Computed values

Task: estimate the GGA-PBE result for WMo [Cmmm].
Answer: density ρ 14.57 g/cm3, ⟨d_NN⟩ 2.746 Å, length of lattice vector a 3.167 Å, cell parameter along the b axis 4.487 Å, cell length c 4.488 Å and smallest separation between any tungsten atom and another atom 2.746 Å

Task: estimate the GW (G0W0@LDA) result for Sr2H2ClBr [P4mm].
Answer: computed band gap 6.0 eV

Q: What does r²SCAN give for a nanosheet of germanium monosulfide (uniaxial Δa/a_0 = +1.5%, with a the shortest lattice vector)?
A: The E_vac − E_CBM is 3.3 eV.

Q: What does GGA-PBEsol give for Al4NAs3 [Pmm2]?
A: The ΔE_f is -0.5 eV atom⁻¹.

Task: estimate the DFT-LDA result for ordered W0.5Mo0.5O2 [Cmmm] (remark: doubtful: it includes the strain energy of another functional's geometry).
Answer: ΔE_f -2.3 eV atom⁻¹

Task: estimate the GGA-PBE result for a nanosheet of HgSeSnTe (+0.75% equibiaxial in-plane strain) (remark: doubtful).
Answer: ionization energy 4.7 eV

Q: What does HSE06@PBE give for ordered Hf0.25Zr0.75O2 [I-42m]?
A: The computed band gap is 6.2 eV.

Task: estimate the HSE06@PBE result for Na3LiZn2S4 [Imm2] (at 20 GPa).
Answer: computed lowest direct bandgap 3.126 eV

Task: estimate the GGA-PBE result for RbAgIn2Br8 [P-1] (at 4 GPa).
Answer: CBM effective mass 0.35 m0

Q: What does GGA-PBE give for Cu3Ni [Pm-3m] (lattice fixed to that of PtCu3)?
A: The total magnetic moment per atom is 0.0 Bohr magnetons per atom.

Task: estimate the HSE06@PBE result for PtS8Sn3 [R-3m] (+0.8% isotropic strain within the (0001) plane) (remark: doubtful: the step to a band edge, which was taken from another method's bands, may not hold here).
Answer: computed band gap 1.8 eV

Task: estimate the GGA-PBEsol result for ordered Sc0.5Al0.5N [R-3m].
Answer: computed lowest direct bandgap 1.486 eV

Q: What does r²SCAN give for MoNbS4 [P-6m2]?
A: The DOS within ~0.2 eV of E_F is 0.415 states/eV per atom.

Q: What does r²SCAN give for barium disulfide [C2/c]?
A: The computed lowest direct bandgap is 1.887 eV.

Task: estimate the GGA-PBEsol result for LiBaGaP2 [I-4m2] (-2% uniaxial strain along [001]).
Answer: computed band gap 0.2 eV

Q: What does r²SCAN give for a sheet of GeSb2SeTe3 (-1.2% biaxial strain in its plane) (remark: doubtful)?
A: The E_vac − E_CBM is 4.4 eV.